DFT results

Calculations on intermetallic CrMnFe (P3m1) with r2SCAN yield a resistivity times mean free path along worst axis of 13.0 ×10⁻¹⁶ Ω m² and a spin polarisation of current of 28 %.
Calculations on intermetallic TiMnPt6 (P63/mmc) with r2SCAN yield a net moment of 0.00 μB per atom.
Calculations on rhodium tetrafluoride (P21/c) with r2SCAN+rVV10 yield an electron mass (along c) of 5.7 m_e and an electron mass (along b) of 6.4 m_e.
With r2SCAN, we obtain for intermetallic CoAl3 (Pnma) a states at the Fermi level per eV per atom of its element (Co 3d) of 0.39 and a states at the Fermi level per eV per atom of its element (Al 3p) of 0.15.
Calculations on Ag4BrClF2 (Pmmn) with r2SCAN yield an electron mass (along a) of 0.36 m_e, an electron mass (along c) of 0.40 m_e and an electron mass (along b) of 0.55 m_e.
With r2SCAN, we obtain for sodium silver neptunium selenide (Na2AgNpSe4) (P2/m) a mean Bader basin volume (Na) of 9.6 Å³, a mean Bader basin volume (Ag) of 18.9 Å³, a mean Bader basin volume (Np) of 20.1 Å³ and a mean Bader basin volume (Se) of 34.7 Å³.
With r2SCAN+U+rVV10, we obtain for AgVI4 (C2/m) a site moments (Ag) of -0.12 μB and a site moments (V) of 2.44 μB.
With r2SCAN, we obtain for YWN3 (Pm) an electron mass (at 6° from the normal to the ab plane) of 2.1 m_e and an electron mass (across that direction) of 0.30 m_e.
With r2SCAN+U, we obtain for PbMgFe2O6 (R3) a mean electron mass of 0.43 electron masses.
Calculations on sodium chromium chloride (Na2CrCl4) (P21/c) with r2SCAN+U yield a hole mass (at 24° from a) of 7.6 m_e, a hole mass (along b) of 14 m_e and a hole mass (at 4° from [101]) of 19 m_e.
Calculations on intermetallic TaCrIr2 (I4/mmm) with r2SCAN yield a mean Bader basin volume (Ta) of 12.2 Å³, a mean Bader basin volume (Cr) of 9.9 Å³ and a mean Bader basin volume (Ir) of 18.8 Å³.
With r2SCAN, we obtain for intermetallic Nb3Fe (P21/m) a mean Bader basin volume (Nb) of 16.9 Å³ and a mean Bader basin volume (Fe) of 15.4 Å³.
Calculations on cesium potassium beryllium oxide (Cs2K4Be2O5) (C2/m) with r2SCAN yield an electron density of states mass of 0.43 m_e, an effective density of conduction states at 300 K of 7.1e+18 per cm³, a distance to the next conduction band of 1.34 eV, a hole mass of 24 m_e, a hole density of states mass of 19 m_e and an effective density of valence states at 300 K of 2e+21 per cm³.
Calculations on uranium cobalt antimonide (U3Co3Sb4) (I-43d) with r2SCAN yield a states at Fermi level with spin-orbit coupling of 0.53 per eV per atom.
With r2SCAN+U shifted to the HSE06 gap, we obtain for zinc iron vanadium oxide (ZnFe2V3O11) (P-1) a calculated onset above band gap of 0.03 eV, an onset of direct absorption at 10 per μm of 3.30 eV, a direct absorption at 589 nm of 0.45 per μm and an efficiency of an ideal solar cell 0.5 μm thick by direct absorption of 26.1 %.
With r2SCAN+rVV10, we obtain for C13H12O3 (P21) an electron mass (at 9° from [101]) of 5.6 m_e, an electron mass (along b) of 7.7 m_e and an electron mass (at 3° from [10−1]) of 30 m_e.